{"formula": "PtCoO2", "sg": "R-3m", "case": "Mo-on-Co substitution (Mo_Co), 1 of 7 replaced", "xc": "r²SCAN+rVV10", "density of states within about 0.4 eV of the Fermi level [states/eV per atom]": 0.243, "spin polarisation near the Fermi level [%]": 34.25, "net spin moment of the cell [μB]": 2.953, "largest spin moment on one atom [μB]": 1.626}
{"formula": "TiAuIn2", "sg": "P4/mmm", "case": "Cd substituting for In, 1 in 16", "xc": "r2SCAN", "lattice constant a [Å]": 4.312, "lattice constant c [Å]": 4.107, "mean distance from the doped site to its 12 nearest neighbours [Å]": 2.992, "change in volume per atom [%]": -0.215}
{"formula": "Fe4Ni3(11-20) surface", "sg": "R3m", "case": "4.9 Å thick film", "xc": "PBEsol", "work function [eV]": 4.35}
{"formula": "La5Ru2Au", "sg": "Fmmm", "xc": "WC", "density of states within about 0.4 eV of the Fermi level [states/eV per atom]": 0.924}
{"formula": "Co5Ni", "sg": "P-62m", "case": "(10-10) surface, 7.4 Å film", "xc": "HSE06", "remark": "doubtful: the run may have ended in a false, metastable or unconverged electronic or spin state", "density of states within about 0.2 eV of the Fermi level [states/eV per atom]": 0.203, "spin polarisation near the Fermi level [%]": 3.84, "largest spin moment on one atom [μB]": 2.173}
{"formula": "Pb3S2Br2", "case": "(001) film, about 8 Å thick (on the ordered crystal's own axes), with Cl for the outermost Br", "xc": "HSE06", "ionization potential [eV]": 5.85}
{"formula": "Sr2MgIn3Al4", "sg": "P-4m2", "case": "Sn-on-Al substitution (Sn_Al) (site 1 of 3), 1 of 16 replaced", "xc": "PBEsol", "substitution energy [eV]": 0.01}
{"formula": "Ta4GaTeSe3S4", "sg": "R3m", "xc": "r2SCAN", "density [g/cm³]": 7.445, "mean distance to the nearest neighbour [Å]": 2.419, "lattice constant a [Å]": 7.365, "lattice constant c [Å]": 18.32, "mean distance from Te to its nearest neighbour [Å]": 2.553, "mean distance from Se to its nearest neighbour [Å]": 2.410}
{"formula": "Fe2AlB2", "sg": "Cmmm", "case": "Mn-on-Fe substitution (Mn_Fe), 1 of 10 replaced", "xc": "optB88-vdW", "density of states within about 0.4 eV of the Fermi level [states/eV per atom]": 0.509, "spin polarisation near the Fermi level [%]": 2.34, "net spin moment of the cell [μB]": 10.81, "largest spin moment on one atom [μB]": 1.198}
{"formula": "Mg15Si", "sg": "P-6m2", "case": "neutral vacancy on the Mg sublattice (V_Mg) (site 5 of 5), in the silicon-rich limit, using a cell of 48 atoms", "xc": "AM05", "remark": "doubtful: it includes the strain energy of another functional's geometry", "defect formation energy [eV]": 0.86}
{"formula": "V14MoIr", "sg": "P4/mmm", "case": "neutral vacancy on the vanadium sublattice (v_V) (site 5 of 5), 32-atom supercell, referenced to the pure elements", "xc": "r2SCAN", "defect formation energy [eV]": 3.01}
{"formula": "Ag10Au2AlSn3", "sg": "P4mm", "case": "middle pair", "xc": "PBEsol", "remark": "doubtful", "density of states within about 0.4 eV of the Fermi level [states/eV per atom]": 0.277}
{"formula": "In3GaPSb3(010) surface", "sg": "Cm", "case": "6.6 Å thick film", "xc": "GAM", "calculated smallest direct gap [eV]": 0.683}
{"formula": "K2W2O7", "sg": "P21/c", "case": "(010) surface, 6.9 Å film", "xc": "LDA", "electron affinity [eV]": 3.79}
{"formula": "Hf2CuIn(100) surface", "sg": "I4/mmm", "case": "11.0 Å thick film", "xc": "r2SCAN", "mean distance to the nearest neighbour [Å]": 2.802, "distance between the film's outermost nuclei [Å]": 8.994, "shortest distance between two atoms [Å]": 2.685}
{"formula": "Pd2SeS3", "sg": "Pc", "case": "sheet, 2 layers", "xc": "HSE06", "ionization potential [eV]": 5.69}